{"compound": "BiO4P4Sb3", "space_group": "P1", "method": "rVV10", "CBM effective mass [m_0]": 0.32}
{"compound": "Br6Li2Ti", "space_group": "P-31m", "method": "HSE06+D3(BJ)", "remark": "doubtful", "CBM effective mass [m_0]": 3.22}
{"compound": "Cu2Se3Si", "space_group": "Cm", "system": "Cm-ordered, unlike-pair fraction 50%", "method": "r²SCAN", "heat of formation [eV atom⁻¹]": -0.26}
{"compound": "MoNb4Ta4", "space_group": "I4/mmm", "method": "MS-B86bl", "remark": "doubtful: it includes the strain energy of another functional's geometry", "heat of formation [eV atom⁻¹]": -0.05}
{"compound": "MgHgZn2Te4", "space_group": "Amm2", "method": "HSE", "lattice parameter along the a axis [Å]": 4.465, "b lattice parameter [Å]": 8.901, "unit cell dimension c [Å]": 12.75, "mass density [g/cc]": 5.677, "mean nearest-neighbour distance [Å]": 2.710, "minimum first-shell coordination distance d_min of Mg [Å]": 2.784}
{"compound": "BeCd5Te6", "space_group": "P3m1", "system": "-2.4% biaxial strain in the (11-20) plane", "method": "r²SCAN", "lattice parameter along the a axis [Å]": 4.471, "unit cell dimension c [Å]": 21.98, "mass density [g/cc]": 5.689, "mean nearest-neighbour distance [Å]": 2.712, "minimum first-shell coordination distance d_min of Cd [Å]": 2.788, "longest Cd bond length in the first coordination shell [Å]": 2.805}
{"compound": "Nb4Zr", "space_group": "C2/m", "method": "r²SCAN", "bulk modulus B [GPa]": 149}
{"compound": "CuW9", "space_group": "Cmmm", "method": "GAM", "DOS within ~0.2 eV of EF [states/eV per atom]": 0.455}